Calculated properties

[HSE06 ΔSCF on r²SCAN+rVV10 geometries] AlN(0001) slab with three F adatoms per four first-layer Al atoms, surface Al atom (bonded to F and 3 N; 1.8 Å below the adsorbate-free surface's top heavy atom) beside reacted ZnEt2 (split into C2H5Zn (on F) and C2H5 (on Al)), coverage 1.00 per nm² (remark: its lab check passed, but had no case like this; the slab has an unscreened polarization field; the slab's own field lowers the top's lines by roughly 0.55 eV against the substrate's; other products may be lower): Al 2p3/2 chemical shift referenced to the substrate's own Al 2p3/2 line = -0.01 eV
[HSE06 ΔSCF on r²SCAN+rVV10 geometries] amorphous HfO2 with 6.7 F per nm², Al atom (bonded to 3 Cl, and to F of the surface) of intact adsorbed AlCl3, coverage 0.84 per nm² (remark: not checked against measurements; one small patch, and a learned potential made the glass; the surface is metastable, as it has a lower form): Al 2p3/2 chemical shift referenced to the aluminum atom bonded to 3 Cl in the free AlCl3 molecule = -0.85 eV
[r²SCAN ΔSCF on r²SCAN+rVV10 geometries] bare α-Al2O3 (0001) substrate, surface Al atom (bonded to 3 O, and to F of the adsorbate; 0.3 Å above the adsorbate-free surface's top heavy atom; Al-O 1.68 to 1.78 Å, Al-adsorbate F 1.89 Å) beside intact adsorbed SF4, coverage 0.73 per nm² (remark: its lab check passed, but had no case like this; partly dissociated, with a bond stretched by over 18%; at best metastable, as a reacted form is lower): Al 2p3/2 chemical shift referenced to the substrate's own Al 2p3/2 line = 0.76 eV, Al 2p3/2 XPS shift due to initial-state effects, measured from the substrate's own peak = 0.34 eV, core-hole screening contribution to the Al 2p3/2 BE shift relative to the substrate signal = 0.42 eV